[r2SCAN] Ti₂MoCr [F4̄3m, cubic]: formation enthalpy = 0.12 eV per atom
[r2SCAN] PtGaAl [R3̄m, rhombohedral], (112̄0) surface: surface formation energy = 1.31 J/m²
[r2SCAN] V2FeRuAs2 [P21/m]: K_0 = 149 GPa
[r2SCAN] SrZnAl₂S₅ [Pna2₁, orthorhombic]: calculated density = 2.75 g/cm³, energy relative to competing phases = 102 meV per atom, cohesive energy = 4.24 eV per atom
[r2SCAN] Co₂NiPt [Cmcm, orthorhombic]: K_0 = 227 GPa
[r2SCAN+rVV10] In₂GeTe [I4̄2d, tetragonal]: K_0 = 45 GPa
[r2SCAN] La₂PtGe [P2₁/m, monoclinic]: calculated band gap E_g = 0.00 eV
[r2SCAN+rVV10] Mn₂GeTaSe₆ [R3̄m, rhombohedral]: formation enthalpy = -0.58 eV per atom
[r2SCAN+DMFT at 600 K with a fixed double counting, paramagnetic] NaSr₇Ti₄V₄N₁₆ [Cm, monoclinic], double counting: fixed, bands: r2scan, kelvin: 600: gap in the paramagnetic DMFT spectral function = 0.0 eV, largest long-time local moment (z component, paramagnetic DMFT) = 0.49 Bohr magnetons, maximum root-mean-square z component of the instantaneous local moment in DMFT = 1.67 Bohr magnetons
[r2SCAN+U] NiBF₆ [P1̄, triclinic]: average volume per atom = 12.2 Å3/atom
[r2SCAN] Ti₄GeSi₇ [I2₁2₁2₁, orthorhombic]: rigidity modulus = 118 GPa, Young's modulus of elasticity = 279 GPa
[r2SCAN+rVV10] CuSc₂O₃(TeO₃) [P2₁/c, monoclinic]: average volume per atom = 12.3 Å3/atom
[r2SCAN] ZrCrSi [P6̄2m, hexagonal]: rigidity modulus = 102 GPa, Young's modulus of elasticity = 246 GPa
[r2SCAN+rVV10] CaY₂S₄ [Cmmm, orthorhombic]: rigidity modulus = 44 GPa, Young's modulus of elasticity = 108 GPa
[r2SCAN] OsSbO₄ [P2₁/m, monoclinic]: largest atom-resolved magnetic moment = 0.83 Bohr magnetons, saturation magnetic polarisation J_s = 0.00 T, energy of the lowest non-ferromagnetic order relative to the ferromagnetic state = -137 meV per magnetic atom
[r2SCAN] InOsO₄ [P4̄2₁m, tetragonal]: average volume per atom = 11.8 Å3/atom
[PBEsol+DMFT at 600 K with a fixed double counting, paramagnetic] ThFe2GeC [P4mm]: gap in the paramagnetic DMFT spectral function = 0.0 eV, effective mass enhancement from dynamical mean-field theory = 1.70, γ_DMFT per f.u. = 13.6 mJ/(mol K²), maximum root-mean-square z component of the instantaneous local moment in DMFT = 1.98 Bohr magnetons, largest long-time local moment (z component, paramagnetic DMFT) = 0.70 Bohr magnetons
[r2SCAN+rVV10] Au6AlP3 [P-4m2]: formation enthalpy = 0.04 eV per atom
[r2SCAN] HfMn [Pm3̄m, cubic]: calculated density = 10.86 g/cm³, cohesive energy = 4.80 eV per atom, total density of states (TDOS) at E_F = 1.649 per eV per atom
[r2SCAN+rVV10] SeO₂ [P2₁/m, monoclinic], spin polarization neglected: formation enthalpy = -0.69 eV per atom [measured: SeO2 (P42/mbc): formation enthalpy -53.9 kcal/mol (298 K)]
[r2SCAN] Ba₄IrO₆(O₂) [C2/m, monoclinic]: average volume per atom = 15.9 Å3/atom
[r2SCAN+rVV10] YAu₃S₃ [Pccm, orthorhombic]: net magnetic moment μ = 0.00 μB/atom
[r2SCAN] Ba₂Fe₃O₇ [R3m, rhombohedral]: calculated density = 4.18 g/cm³, energy relative to competing phases = 99 meV per atom, cohesive energy = 5.28 eV per atom
[r2SCAN+rVV10] PtWSe₃ [Pm, monoclinic]: average volume per atom = 21.9 Å3/atom
[HSE06] BaTcSiO5 [Pnnm]: calculated minimum vertical gap between the valence and conduction bands = 2.98 eV
[HSE06] SiO₂ [Pnma, orthorhombic]: calculated band gap E_g = 7.45 eV [measured: SiO2 (amorphous, fused silica): band gap 9.0 eV (298 K)]
[r2SCAN+rVV10] BiCu₂InTe₄ [P1, triclinic]: net magnetic moment μ = 0.00 μB/atom
[r2SCAN] FeNiP [P6̄2m, hexagonal]: net magnetic moment μ = 0.00 μB/atom
[r2SCAN] Ga2O3 [C2/m]: calculated minimum vertical gap between the valence and conduction bands = 2.79 eV [measured: Ga2O3 (β, C2/m): smallest direct gap 4.9 eV (ARPES)]
[r2SCAN+rVV10] ScVMoO₇ [R3m, rhombohedral]: net magnetic moment μ = 0.00 μB/atom
[r2SCAN] FeCoP [F4̄3m, cubic]: average volume per atom = 11.6 Å3/atom
[r2SCAN+U] MnTiO₄ [Cmmm, orthorhombic]: largest atom-resolved magnetic moment = 2.61 Bohr magnetons, saturation magnetic polarisation J_s = 0.00 T, energy of the lowest non-ferromagnetic order relative to the ferromagnetic state = -5.9 meV per magnetic atom